r2SCAN+rVV10 predicts that HfH2Te (space group R-3m) has a magnetic moment per atom of 0.00 Bohr magnetons per atom.
r2SCANh predicts that InMg$_{2}$CuSe$_{4}$ (space group Cm) has a magnetic moment per atom of 0.00 Bohr magnetons per atom.
r2SCAN+rVV10 predicts that NbMoTe4 (space group P-6m2) (remark: the magnetic order is undecided) has a magnetic moment per atom of 0.00 Bohr magnetons per atom.
r2SCANh gives Tl3TaO4 (space group P63/m) a magnetic moment per atom of 0.00 Bohr magnetons per atom.
r2SCAN+rVV10 gives HgCu$_{2}$SiTe$_{2}$Se$_{2}$ (space group Fmm2) a magnetic moment per atom of 0.00 Bohr magnetons per atom.
PBEsol predicts that Pd$_{4}$Zr$_{3}$Ge$_{4}$ (space group Immm) has a magnetic moment per atom of 0.00 Bohr magnetons per atom.
r2SCAN gives Zn$_{2}$NCl (space group Pna2$_{1}$) a magnetic moment per atom of 0.00 Bohr magnetons per atom.
r2SCAN gives FeErSi (space group P4/nmm) (remark: 4f moments left out; the magnetic order is undecided) a magnetic moment per atom of 0.98 Bohr magnetons per atom.
r2SCANh predicts that NaCaBe$_{2}$B$_{2}$O$_{6}$F (space group Cc) has a magnetic moment per atom of 0.00 Bohr magnetons per atom.
HSE06 gives ZnMg$_{2}$BN$_{3}$ (space group P6$_{3}$/mmc) a magnetic moment per atom of 0.00 Bohr magnetons per atom.
r2SCAN+rVV10 gives TlSbF$_{6}$ (space group R$\bar{3}$) a magnetic moment per atom of 0.00 Bohr magnetons per atom.
r2SCAN+rVV10 gives Al$_{2}$BeSiN$_{4}$ (space group I$\bar{4}$2m) a magnetic moment per atom of 0.00 Bohr magnetons per atom.